Calculated properties

At the r²SCAN level, delta-Al3Ni2 (#164) shows a magnetization M of 0.00 μB per atom.
At the r2SCAN+rVV10 level, Ge5O6F8 (C2/m) shows a magnetization M of 0.00 μB per atom.
According to r²SCAN, NiGe2 (#225) has a magnetization M of 0.00 μB per atom.
At the r2SCAN+rVV10 level, Tl2Cu2ThSe4 (C2/m) shows a magnetization M of 0.00 μB per atom.
At the r²SCAN level, Au3Pd2Sm (#191) (remark: 4f moments left out) shows a magnetization M of 0.00 μB per atom.
At the r2SCAN+rVV10 level, BaCN2 (#140) shows a magnetization M of 0.00 μB per atom.
At the PBE level, CsLu4In5 (P4/mmm) shows a magnetization M of 0.00 μB per atom.
At the PBE level, IrBa2 (#225) shows a magnetization M of 0.00 μB per atom.
According to r²SCAN, Ca2BiI (R-3m) has a magnetization M of 0.00 μB per atom.
At the LDA level, K2ZnSi2O6 (C2221) shows a magnetization M of 0.00 μB per atom.
According to r²SCAN, PbCl2 (#225) has a magnetization M of 0.00 μB per atom.
At the r2SCAN+rVV10 level, AuPdZr (#107) shows a magnetization M of 0.00 μB per atom.
According to r2SCAN+rVV10, AuPtThGe2 (#107) has a magnetization M of 0.00 μB per atom.
According to r2SCAN+rVV10, calcite-type InBO3 (R-3c) has a magnetization M of 0.00 μB per atom.
At the r²SCAN level, PdZrSb (#62) shows a magnetization M of 0.00 μB per atom.
At the r²SCAN level, CaLa2Se4 (I-42d) shows a magnetization M of 0.00 μB per atom.
At the r²SCAN level, K2Ag2GeS4 (Fddd) shows a magnetization M of 0.00 μB per atom.
At the r²SCAN level, TaYBa2O6 (#87) shows a magnetization M of 0.00 μB per atom.
At the r2SCAN+rVV10 level, CdPbBr3 (#148) shows a magnetization M of 0.00 μB per atom.
According to r2SCAN+rVV10, Hf2ScPo3Te3 (#162) has a magnetization M of 0.00 μB per atom.
At the PBEsol level, CdNa6S4 (#186) shows a magnetization M of 0.00 μB per atom.
At the BEEF-vdW level, Pd13Zr7 (#12) shows a magnetization M of 0.00 μB per atom.
At the r²SCAN level, LiGe2N3 (#36) shows a magnetization M of 0.00 μB per atom.
According to r²SCAN, Fe5GaSi4 (R-3m) has a magnetization M of 0.00 μB per atom.
At the r²SCAN level, PbPd2Y2Dy3 (#121) (remark: 4f moments left out) shows a magnetization M of 0.00 μB per atom.
At the r2SCAN+rVV10 level, WSeBr (#2) shows a magnetization M of 0.00 μB per atom.
At the r2SCAN+rVV10 level, Ti2RuPd (Fm-3m) shows a magnetization M of 0.00 μB per atom.
At the r2SCAN+rVV10 level, TiS3 (#11) shows a magnetization M of 0.00 μB per atom.
According to r²SCAN, Ni2Sc2Cl (#166) has a magnetization M of 0.00 μB per atom.
According to r²SCAN, PbPd2Mg (#225) has a magnetization M of 0.00 μB per atom.
At the r2SCAN+rVV10 level, MgPbI4 (#164) shows a magnetization M of 0.00 μB per atom.
According to r²SCAN, Li2Ni2O3 (Pmmm) has a magnetization M of 0.00 μB per atom.